Computed values

According to PBEsol, Ga3AsSb2 (No. 44) (under uniaxial strain of +1% in the [010] direction) has a volume of 26.8 Å3/atom.